Computed values

PBEsol gives trigonal AuHf8C4SeBr7 (P3m1, No. 156) a formation energy of -1.10 eV per atom.

r²SCAN+rVV10 gives monoclinic LiAgF4 (C2/c, No. 15) a formation energy of -1.93 eV per atom.

r²SCAN+rVV10 gives tetragonal Cs4Li3TaAs4 (I-42m, No. 121) a formation energy of -0.77 eV per atom.

r2SCAN predicts that hexagonal Ti2WSi6 (P6_222, No. 180) has a formation energy of -0.47 eV per atom.

r2SCAN predicts that hexagonal SmZr2N3 (P6_3mc, No. 186) has a formation energy of -1.87 eV per atom.

r2SCAN gives tetragonal W3TcSi8 (P4/mmm, No. 123) a formation energy of -0.34 eV per atom.

r2SCAN predicts that Sc8Hf2N9 (P-1) has a formation energy of -2.07 eV per atom.

r²SCANh predicts that Ca23ZrW7PoO48 (P-1) has a formation energy of -2.99 eV per atom.

r2SCAN gives MgMoN2 (P63/mmc) a formation energy of -1.07 eV per atom.

r²SCAN+rVV10 gives trigonal In2Ga3O6(AsO4) (P-3, No. 147) a formation energy of -1.81 eV per atom.

r2SCAN gives tetragonal Ti4W8Au3 (I4mm, No. 107) a formation energy of -0.20 eV per atom.

r2SCAN predicts that orthorhombic Ni2RuWRe2O12 (Cmmm, No. 65) has a formation energy of -1.62 eV per atom.

r2SCAN predicts that monoclinic Ag2MgSiSe3S (Cm, No. 8) has a formation energy of -0.64 eV per atom.

r2SCAN gives monoclinic ZrO2 (zirconium dioxide) (P2_1/m, No. 11) a formation energy of -3.70 eV per atom. In the lab, ZrO2 (phase not stated) shows a formation enthalpy of -1100.6 kJ/mol (298 K).

r2SCAN gives hexagonal Hf5GaGe3 (P6_3/mcm, No. 193) a formation energy of -0.68 eV per atom.

r2SCAN gives Li7TlGa8Te16 (P-4) a formation energy of -0.67 eV per atom.

r²SCAN+rVV10 predicts that monoclinic BiZn3O3F5 (P2/m, No. 10) has a formation energy of -2.02 eV per atom.

r²SCAN+U predicts that Ca16YCu31O64 (P-1) has a formation energy of -1.53 eV per atom.

BEEF-vdW gives NaPd7 (P63/mmc) a formation energy of -0.05 eV per atom.

HSEsol gives orthorhombic ZnBeGeSiN4 (Pmc2_1, No. 26) a formation energy of -0.85 eV per atom.

r²SCAN+rVV10 gives cubic ordered Mg0.25Cd0.75Te (P-43m, No. 215) a formation energy of -0.65 eV per atom.

r2SCAN predicts that monoclinic Nd2IrCu (P2_1/m, No. 11) has a formation energy of -0.54 eV per atom.

r2SCAN gives Hf8ON7 (Fm-3m) a formation energy of -1.94 eV per atom.

r²SCAN+rVV10 gives orthorhombic CuBe2AlTe4 (Pmn2_1, No. 31) a formation energy of -0.41 eV per atom.